When cubic Ca(100)/orthorhombic AlInN$_{2}$(100) [wurtzite (11-20)] is calculated with r2SCAN+rVV10 (remark: this method failed a lab check: work of separation), the work per unit area to separate the interface into two free surfaces is 2.78 J m-2.

We ran r2SCAN+rVV10 with HSE06 band edges on orthorhombic Ca$_{3}$SiO(110)/rhombohedral Sr$_{2}$NBr(0001) and found that its VBO (Ca$_{3}$SiO relative to Sr$_{2}$NBr) is 2.21 eV and its CBO (Ca$_{3}$SiO relative to Sr$_{2}$NBr) is -0.11 eV.

When cubic AlP(110)/tetragonal ZnSnP$_{2}$(110), lattice match 4 is calculated with r2SCAN+rVV10, the reversible work per unit area to separate the interface into two free surfaces is 1.20 J m-2, the closest approach of atoms across the junction is 2.23 angstrom and the interfacial dipole shift is -0.04 eV.

We ran r2SCAN+rVV10 on Rh(001) on BaO-ended BaSnO3(001) (cubic perovskite structure) and found that its interlayer distance at the interface is 2.36 angstrom.